Task: estimate the PBEsol result for InGaAsSb [R3m] (+1.5% uniaxial strain along [11-20], other dimensions held).
Answer: average nearest-neighbor distance 2.555 Å, shortest Sb nearest-neighbour distance 2.652 Å and largest Sb–ligand distance in the first coordination shell 2.831 Å

Task: estimate the rev-vdW-DF2 result for PbZnBiCl [P-6m2] (on the lattice of PbZnBiBr).
Answer: average nearest-neighbor distance 2.888 Å and avg. NN distance at the Cl site (3 neighbors) 2.473 Å